First-principles data

ordered Al₀.₂₅Sc₀.₂₅In₀.₅N (I4/mmm, #139), P = 8 GPa by DSH+SOC → calculated lowest direct band-gap energy E_dir 3.361 eV
AgGaI4 (I-4), at 3 GPa by hybrid DFT (HSE06) → calculated lowest direct band-gap energy E_dir 3.118 eV
ordered Mg₀.₅Cd₀.₅O (R3̄m, #166) by DSH → calculated lowest direct band-gap energy E_dir 4.166 eV
ZnHg3SeTe3 (R3m) by PBE0 → calculated lowest direct band-gap energy E_dir 0.581 eV
ordered Si₀.₅Ge₀.₅ (P6̄m2, #187), under biaxial strain of +0.5% in the (0001) plane by DFT (r2SCAN) → calculated lowest direct band-gap energy E_dir 0.733 eV
LuHf₂NbO₈ (I4̄, #82) by TPSSh → calculated lowest direct band-gap energy E_dir 4.568 eV
Sr₃Ga₃Ge₂SbO₁₄ (P321, #150), +3% equibiaxial strain in (0001), other strain components zero by hybrid DFT (HSE06) → calculated lowest direct band-gap energy E_dir 4.812 eV
gamma-P₃N₅, P = 4 GPa by DFT (r2SCAN) → calculated lowest direct band-gap energy E_dir 3.921 eV